r2SCAN predicts that an O atom (bonded to 2 In, 1 Ga and 1 Zn; 3.86 Å from the defect) at interstitial H (charge -1; as a hydroxyl; nearest metals Zn at 2.5 Å, Ga at 2.7 Å, In at 2.9 Å, Ga at 3.3 Å and Ga at 3.6 Å) in amorphous InGaZnO4 of low density (5.24 g/cm³) (remark: not checked against measurements; a learned potential made the glass; metals trap two of the electrons, and in HSE06 such forms are almost never as stable as charge +1; includes a lasting rearrangement of the glass; without the cell's charged background, about 0.2 eV higher per unit of positive charge; with the core hole its sign may differ) has a ΔE_B(O 1s, initial state) with respect to the pristine-film O average of 0.04 eV and an initial-state O 1s core-level binding energy shift relative to the same atom in the defect-free structure of 0.26 eV.